First-principles data

We ran DFT-r2SCAN on Ac3 O6 Tl1 (#36) and found that its n(Ac 5f) per atom summed over filled states is 0.4, its normalized first moment of the occupied Ac 5f projected density of states about the VBM is -1.23 eV, its n(O 2p) per atom summed over filled states is 4.8 and its normalized first moment of the occupied O 2p projected density of states about the VBM is -1.22 eV.